Simulation summary

Compound & Symmetry & Method & Remark & Theoretical E_gap [eV] & experiment \\
\hline
magnesium tin antimonide (Mg2SnSb2) & P-3m1 & r2SCAN+rVV10 & - & 0.61 & - \\
cesium zinc gold telluride (CsZnAuTe2) & Cmme & an optimally tuned hybrid with spin-orbit coupling & - & 2.50 & - \\
thorium scandium hydride (Th2ScH6) & Immm & r²SCAN & - & 0.00 & - \\
Ag2Au2SiSe4 & I222 & HSE06 & - & 1.05 & - \\
BeCdSi2P4 & I-4 & DD-r2SCANH with spin-orbit coupling & - & 2.11 & - \\
niobium molybdenum oxide (NbMoO4) & P212121 & r2SCAN+U & - & 1.22 & - \\
Ge2Te3 & P63/mmc & rev-vdW-DF2 & - & 0.00 & - \\
Ti-Zn-Al compound Ti2Zn3Al3 & Pmmm & r²SCAN & - & 0.00 & - \\
WBO3 & R-3c & HSE06 & - & 2.60 & - \\
K2ZnSiS4 & C2/c & HSE06 & - & 4.28 & - \\
molybdenum silicide (Mo2Si) & I4/mcm & r²SCAN & - & 0.00 & - \\
Si16BC14N & P1 & HSE06 & - & 1.22 & - \\
NH4K6Na4Tl4Be6AlF30 & Cm & HSE06 & - & 6.44 & - \\
LiAlTe2 & I-42d & HSE06+D3 & - & 2.94 & - \\
Zn3Ge2Te5 & R3m & HSE06 & - & 1.57 & - \\
Hf2NH & P3m1 & r²SCAN & - & 0.00 & - \\
Han purple (BaCuSi2O6) & I4/mmm & r2SCAN+U & - & 2.61 & - \\
PtGeIrAsS2 & Pc & an optimally tuned hybrid with spin-orbit coupling & - & 1.47 & - \\
kesterite Ag2ZnGeS4 & I-4 & HSE06 & - & 2.15 & Ag2ZnGeS4 (phase not stated): band gap 2.5 eV (powder) \\
Mg3B4O & R-3m & r²SCAN & - & 0.00 & - \\
Si4As2O11 & P1 & G0W0 with spin-orbit coupling & - & 8.28 & - \\
Ta-Ru-Zn-Sn compound Ta2Ru4ZnSn & I41/amd & HSE06 & - & 0.26 & - \\
neodymium zinc germanide (Nd2Zn5Ge3) & P4mm & r²SCAN & 4f levels left out & 0.00 & - \\
Ba3C4N2 & P21/c & HSE06 & - & 2.95 & - \\